Calculated properties

the reaction Ru(CH2CHCH2)2* → Ru(CH2CHCH2)* + CH2CHCH2* on Ru(0001) | harmonic transition-state theory on rev-vdW-DF2 (remark: this method missed its lab check on barriers; the barrier may be far too high, as the path may not begin at the reactant's lowest pose) | decadic logarithm of the forward rate coefficient in s⁻¹ at 200 °C 6.5 | decadic logarithm of the forward rate coefficient in s⁻¹ at 300 °C 7.7 | decadic logarithm of the forward rate coefficient in s⁻¹ at 400 °C 8.5 | log₁₀(k_−1/s⁻¹), reverse step, per site with θ = 1 for each reacting adsorbate, T = 300 °C 5.7